Computed values

rev-vdW-DF2 predicts that HNMe2 adsorbed on bare tetragonal W2N(001), of the β-Mo2N type (coverage 0.68 per nm², intact) (remark: the surface is metastable, as it has a lower form) has a d_min(N_ads-W_surf) of 2.28 Å.